DFT results

According to r²SCAN, BaLaZr₃Os₂SnS (P4/nmm, tetragonal) has a largest atomic magnetic moment of 0.23 μB, a saturation magnetisation μ_0M_s of 0.00 T, an absolute DOS spin polarization at EF of 0.00 % and a magnetic energy difference ΔE = E_other − EFM (lowest-energy other order) of -11 meV per magnetic atom.

According to r2SCAN+rVV10, Ba₈Pd₂Au₃ (C2/m, monoclinic) (remark: the magnetic order is undecided) has a largest atomic magnetic moment of 0.02 μB, a saturation magnetisation μ_0M_s of 0.02 T and an absolute DOS spin polarization at EF of 17 %.

At the r2SCAN+U level, Li₃Mg₅Ti₁₄Si₂O₃₂ (P1, triclinic) (remark: the magnetic order is undecided) shows a largest atomic magnetic moment of 0.72 μB and a magnetic energy difference ΔE = E_other − EFM (lowest-energy other order) of -25 meV per magnetic atom.

At the HSE06+D3 level, Li₉CuIn₄F₂₄ (R3̄, rhombohedral) shows a largest atomic magnetic moment of 1.32 μB, a saturation magnetisation μ_0M_s of 0.00 T and a magnetic energy difference ΔE = E_other − EFM (lowest-energy other order) of -1 meV per magnetic atom.